First-principles data

Compound & Case & Theory & Remark & Result \\
\hline
S substituting for Al at the Σ5 (210)[001] symmetric tilt grain boundary in CsCl-type RuAl & 0.84 solute atoms per nm² & r2SCAN + Landauer transport & this method missed its lab check on pure metals' clean boundaries; may not be converged & increase in resistance-area product over the clean boundary 0.25 fΩ m²; AR 2.06 fΩ m²; average reflection probability R 73.3 %; Landauer conductance per unit area 0.3565 ×10¹⁵ S/m² \\
Zn_Al at the Σ5(310)[001] STGB in NiAl (CsCl structure) & 3.86 solutes per nm² of boundary & LAK + Landauer transport & the same calculation in r2SCAN missed its lab check on pure metals' clean boundaries; may not be converged & increase in resistance-area product over the clean boundary -0.046 fΩ m²; AR 0.549 fΩ m²; average reflection probability R 35.4 %; Landauer conductance per unit area 0.6447 ×10¹⁵ S/m² \\
Ti at the Σ9 (114)[1-10] symmetric tilt grain boundary in bcc Mo & substituting for Mo, 4.75 solute atoms per nm² & PBEsol + Landauer transport & the same calculation in r2SCAN missed its lab check on pure metals' clean boundaries; may not be converged & increase in resistance-area product over the clean boundary 0.041 fΩ m²; AR 0.880 fΩ m²; average reflection probability R 52.7 %; Landauer conductance per unit area 0.5993 ×10¹⁵ S/m² \\
Cl substituted for Si at the (113) twin boundary in TiSi₂ (C54 structure) & 2.79 at./nm² of solute, a < b < c & LAK + Landauer transport & the same calculation in r2SCAN missed its lab check on pure metals' clean boundaries; may not be converged & increase in resistance-area product over the clean boundary 0.76 fΩ m²; AR 2.42 fΩ m²; average reflection probability R 59.4 %; Landauer conductance per unit area 0.2453 ×10¹⁵ S/m² \\
manganese substituted for nickel at the (110) twin boundary in MnP-structured NiSi & 1.47 solutes per nm² of boundary & LDA + Landauer transport & the same calculation in r2SCAN missed its lab check on pure metals' clean boundaries; the functionals differ widely on the added resistance; what a magnetic solute adds depends strongly on the functional; the functionals differ on the solute's moment; may not be converged; its magnetic state is unsure & increase in resistance-area product over the clean boundary 0.37 fΩ m²; AR 1.51 fΩ m²; average reflection probability R 48.4 %; Landauer conductance per unit area 0.3198 ×10¹⁵ S/m² \\
Si at the symmetric Σ9 (221)[1-10] tilt GB in Ir (fcc) & interstitial segregant, 4.51 atoms/nm² of boundary & PBEsol + Landauer transport & the same calculation in r2SCAN missed its lab check on pure metals' clean boundaries; may not be converged & increase in resistance-area product over the clean boundary 0.064 fΩ m²; AR 0.674 fΩ m²; average reflection probability R 57.1 %; Landauer conductance per unit area 0.8462 ×10¹⁵ S/m² \\
fcc Cu bicrystal with an asymmetric 52.2° Σ75 boundary (3 -4 0)∥(2 -11 10) and interstitial N at the boundary & 90 sites prescreened with a machine-learned potential, this one at rank 82 from the most stable, 1.04 solute atoms per square nanometre & PBEsol + Landauer transport & the same calculation in r2SCAN missed its lab check on pure metals' clean boundaries & increase in resistance-area product over the clean boundary 0.137 fΩ m²; AR 0.332 fΩ m²; average reflection probability R 28.0 %; Landauer conductance per unit area 0.8420 ×10¹⁵ S/m² \\
O guest atom in an interstitial hole of the asymmetric 77° (9 -5 -4 -3)/(-3 8 -5 -7) grain boundary of A3 (hcp) Ru & 116 sites prescreened with a machine-learned potential, this one at rank 10 from the most stable, 1.09 solute atoms per square nanometre & PBEsol + Landauer transport & the same calculation in r2SCAN missed its lab check on pure metals' clean boundaries & increase in resistance-area product over the clean boundary 0.026 fΩ m²; AR 0.732 fΩ m²; mean electron reflection probability for incidence from the (9 -5 -4 -3) grain 51.9 %; mean electron reflection probability for incidence from the (-3 8 -5 -7) grain 55.5 %; Landauer conductance per unit area 0.7337 ×10¹⁵ S/m² \\
substitutional C on Si sites at the Σ11 (113)[1-10] STGB in fluorite CoSi₂ & 1.07 solutes per nm² of boundary & LAK + Landauer transport & the same calculation in r2SCAN missed its lab check on pure metals' clean boundaries & increase in resistance-area product over the clean boundary 0.080 fΩ m²; AR 2.13 fΩ m²; average reflection probability R 62.8 %; Landauer conductance per unit area 0.2950 ×10¹⁵ S/m² \\
silicon substituted on the Al sublattice at the symmetric (112)[1-10] tilt grain boundary in θ-CuAl₂ & 1.21 solutes per nm² of boundary & r2SCAN + Landauer transport & this method missed its lab check on pure metals' clean boundaries; may include another fault beside the boundary; a lower structure may exist; may not be converged & increase in resistance-area product over the clean boundary 0.053 fΩ m²; AR 0.641 fΩ m²; average reflection probability R 38.9 %; Landauer conductance per unit area 0.6073 ×10¹⁵ S/m² \\
boron impurity at the Σ5 (310)[001] symmetric tilt boundary in fcc rhodium & interstitial segregant, 1.09 atoms/nm² of boundary & LAK + Landauer transport & the same calculation in r2SCAN missed its lab check on pure metals' clean boundaries; may not be converged & increase in resistance-area product over the clean boundary 0.008 fΩ m²; AR 0.511 fΩ m²; average reflection probability R 54.9 %; Landauer conductance per unit area 1.074 ×10¹⁵ S/m² \\
interstitial C at the Σ11 (113)[1-10] symmetric tilt grain boundary in L12 Al3Sc & 1.81 solutes per nm² of boundary & PBEsol + Landauer transport & the same calculation in r2SCAN missed its lab check on pure metals' clean boundaries; may not be converged & increase in resistance-area product over the clean boundary 0.23 fΩ m²; AR 1.94 fΩ m²; average reflection probability R 52.8 %; Landauer conductance per unit area 0.2715 ×10¹⁵ S/m² \\
Ti at the Σ11 (113)[1-10] symmetric tilt grain boundary in fcc Al & substituting for Al, 7.56 solute atoms per nm² & PBEsol + Landauer transport & the same calculation in r2SCAN missed its lab check on pure metals' clean boundaries; may not be converged & increase in resistance-area product over the clean boundary 0.959 fΩ m²; AR 1.25 fΩ m²; average reflection probability R 65.4 %; Landauer conductance per unit area 0.5239 ×10¹⁵ S/m² \\
C11b MoSi₂ bicrystal with B-for-Si substitution at its (112)[1-10] symmetric tilt boundary & 1.22 solutes per nm² of boundary & LAK + Landauer transport & the same calculation in r2SCAN missed its lab check on pure metals' clean boundaries; may not be converged; sensitive to the cell, as the crystal has few channels & increase in resistance-area product over the clean boundary 7.6 fΩ m²; AR 24.0 fΩ m²; average reflection probability R 73.6 %; Landauer conductance per unit area 0.03071 ×10¹⁵ S/m² \\